DFT results

Within HSE06, Al on Zn's site next to N on O's site in InGaZnO4 (P2/m) (Ga and Zn ordered in rows, charge +1, spin 1/2, on the O site with 2 Ga and 2 Zn at a mean 2.03 Å, about Cs symmetry, nucleus: Ga with 4 O at 1.87 to 2.17 Å and 1 N at 1.96 Å, 1.96 Å from the atom with the most spin, mean of 2 alike) is found to have a nuclear quadrupole coupling constant (NQCC) of gallium-69 of 12.8 MHz, a quadrupole asymmetry parameter of 0.78, a net spin within the atom's Voronoi cell of -0.008 electrons, a s-projected spin magnetization within the atom's PAW sphere of -0.006 electrons, a p-orbital spin population in the atom's PAW sphere of -0.009 electrons and an atomic d spin population ρ_d (PAW sphere) of 0.003 electrons.
Cu on Ga's site in wurtzite GaN (P63mc) (charge 0, spin 1, about Cs symmetry, nucleus: Ga with 4 N at 1.94 to 1.96 Å, 3.23 Å from the atom with the most spin) was studied in PBEsol on HSE06 geometries (remark: the sign means little, as η is near 1), where its nuclear quadrupole coupling constant (NQCC) of gallium-69 equals 4.84 MHz.
The Si_Ga–V_Ga center in beta-gallia (charge -1, spin 1/2, on the Ga site with 4 O at a mean 1.84 Å and the Ga site with 4 O at a mean 1.84 Å, about Cs symmetry, nucleus: Ga with 6 O at 1.91 to 2.12 Å, 2.01 Å from the atom with the most spin) was studied in PBEsol on HSE06 geometries (remark: this charge is never the stable one), where its nuclear quadrupole coupling constant (NQCC) of gallium-69 equals 13.1 MHz and its net spin within the atom's Voronoi cell equals -0.005 electrons.
Within r²SCAN on HSE06 geometries, a Ga_Si center in 4H-carborundum (4H polytype, charge 0, spin 1/2, on the hexagonal site of Si, about C1 symmetry, nucleus: Ga with 4 C at 1.98 to 2.06 Å, part of the defect, 2.06 Å from the atom with the most spin) is found to have a nuclear quadrupole coupling constant (NQCC) of gallium-69 of 23.1 MHz and a net spin within the atom's Voronoi cell of 0.021 electrons.